DFT results

DFT (r2SCAN) run on ZnGa3Al12 in P4/mmm finished: colour parameter L* = 96, a* (CIELAB colour) = 0.00, CIELAB b* = -1, colour coordinate C* (CIELAB) = 1
DFT (r2SCAN) run on Ga₄GeRh₅ in No. 123 finished: colour parameter L* = 75, a* (CIELAB colour) = 1, CIELAB b* = 0.00, colour coordinate C* (CIELAB) = 1
DFT (r2SCAN) run on Au₂Ni₃Sn₂ in No. 166 finished: colour parameter L* = 75, a* (CIELAB colour) = 1, CIELAB b* = 3, colour coordinate C* (CIELAB) = 4
DFT (r2SCAN) run on AgAl₄Ba₂In₃ in No. 115 finished: colour parameter L* = 81, a* (CIELAB colour) = 1, CIELAB b* = -1, colour coordinate C* (CIELAB) = 2
DFT (r2SCAN) run on O₄RhV in No. 65 finished: colour parameter L* = 67, a* (CIELAB colour) = 5, CIELAB b* = 8, colour coordinate C* (CIELAB) = 10
DFT (r2SCAN) run on Au₃Ga₂Mg₃ in No. 12 finished: colour parameter L* = 92, a* (CIELAB colour) = -1, CIELAB b* = 1, colour coordinate C* (CIELAB) = 1
r2SCAN+rVV10 run on CoNi₂Se₆ in No. 12 finished: colour parameter L* = 77, a* (CIELAB colour) = 1, CIELAB b* = -2, colour coordinate C* (CIELAB) = 2
DFT (r2SCAN) run on Cu₂RuZr₃ in No. 123 finished: colour parameter L* = 77, a* (CIELAB colour) = 2, CIELAB b* = 7, colour coordinate C* (CIELAB) = 7
DFT (r2SCAN) run on NiSn₂Y in No. 71 finished: colour parameter L* = 77, a* (CIELAB colour) = 1, CIELAB b* = 2, colour coordinate C* (CIELAB) = 3
DFT (r2SCAN) run on CdHf₂ in No. 139 finished: colour parameter L* = 78, a* (CIELAB colour) = 3, CIELAB b* = 2, colour coordinate C* (CIELAB) = 4
DFT (r2SCAN) run on Ge₃Rh₄TaY₂ in No. 115 finished: colour parameter L* = 74, a* (CIELAB colour) = 1, CIELAB b* = 0.00, colour coordinate C* (CIELAB) = 1
DFT (r2SCAN) run on InPt₇ in No. 225 finished: colour parameter L* = 86, a* (CIELAB colour) = 1, CIELAB b* = 5, colour coordinate C* (CIELAB) = 5
DFT (r2SCAN) run on EuO₆Ra₂Te in No. 225 finished: colour parameter L* = 42, a* (CIELAB colour) = -5, CIELAB b* = -3, colour coordinate C* (CIELAB) = 5
DFT (r2SCAN) run on LaPd2GeP in I4mm finished: colour parameter L* = 74, a* (CIELAB colour) = -3, CIELAB b* = 4, colour coordinate C* (CIELAB) = 5
DFT (r2SCAN) run on As₄Ba₂PdPt₃ in No. 115 finished: colour parameter L* = 71, a* (CIELAB colour) = 8, CIELAB b* = 15, colour coordinate C* (CIELAB) = 17
DFT (r2SCAN) run on Y4PdAl12 in Im-3m finished: colour parameter L* = 81, a* (CIELAB colour) = 0.00, CIELAB b* = 0.00, colour coordinate C* (CIELAB) = 0.00
DFT (r2SCAN) run on Mg3Ag2Zn2P4 in P-3m1 finished: colour parameter L* = 71, a* (CIELAB colour) = -1, CIELAB b* = -5, colour coordinate C* (CIELAB) = 5
DFT (r2SCAN) run on TiWZr in No. 74 finished: colour parameter L* = 81, a* (CIELAB colour) = -2, CIELAB b* = -2, colour coordinate C* (CIELAB) = 3
DFT (r2SCAN) run on PtAuGa4 in P4/mmm finished: colour parameter L* = 81, a* (CIELAB colour) = 9, CIELAB b* = 10, colour coordinate C* (CIELAB) = 14
DFT (r2SCAN) run on Si₂Y₃Zn₄ in No. 12 finished: colour parameter L* = 73, a* (CIELAB colour) = 3, CIELAB b* = 1, colour coordinate C* (CIELAB) = 3
DFT (r2SCAN) run on ZrRuGa5 in P4/mmm finished: colour parameter L* = 74, a* (CIELAB colour) = 5, CIELAB b* = 1, colour coordinate C* (CIELAB) = 5
DFT (r2SCAN) run on CuIn in No. 63 finished: colour parameter L* = 88, a* (CIELAB colour) = -2, CIELAB b* = -2, colour coordinate C* (CIELAB) = 2
DFT (r2SCAN) run on MnNiPtZn in No. 119 finished: colour parameter L* = 84, a* (CIELAB colour) = 0.00, CIELAB b* = 2, colour coordinate C* (CIELAB) = 2
DFT (r2SCAN) run on CaGa₄Ir₃ in No. 123 finished: colour parameter L* = 80, a* (CIELAB colour) = 1, CIELAB b* = 1, colour coordinate C* (CIELAB) = 1
DFT (r2SCAN) run on Al₄La₃Mg₇ in No. 12 finished: colour parameter L* = 82, a* (CIELAB colour) = -1, CIELAB b* = 0.00, colour coordinate C* (CIELAB) = 1
DFT (r2SCAN) run on Ca₂CuZn in No. 123 finished: colour parameter L* = 73, a* (CIELAB colour) = 4, CIELAB b* = 2, colour coordinate C* (CIELAB) = 5
DFT (r2SCAN) run on Ba₂CaPtSr in No. 123 finished: colour parameter L* = 80, a* (CIELAB colour) = -2, CIELAB b* = 35, colour coordinate C* (CIELAB) = 35
DFT (r2SCAN) run on Cr₃FeTi₂ in No. 166 finished: colour parameter L* = 83, a* (CIELAB colour) = 1, CIELAB b* = 3, colour coordinate C* (CIELAB) = 3
DFT (r2SCAN) run on Ag₈Al₃Ga₂ in No. 12 finished: colour parameter L* = 85, a* (CIELAB colour) = 0.00, CIELAB b* = -1, colour coordinate C* (CIELAB) = 1
DFT (r2SCAN) run on La₄NS₂Se in No. 10 finished: colour parameter L* = 43, a* (CIELAB colour) = 33, CIELAB b* = -5, colour coordinate C* (CIELAB) = 33
DFT (r2SCAN) run on AgPdSn in No. 129 finished: colour parameter L* = 79, a* (CIELAB colour) = 5, CIELAB b* = 0.00, colour coordinate C* (CIELAB) = 5
DFT (r2SCAN) run on AlScZr in No. 107 finished: colour parameter L* = 79, a* (CIELAB colour) = -5, CIELAB b* = 8, colour coordinate C* (CIELAB) = 10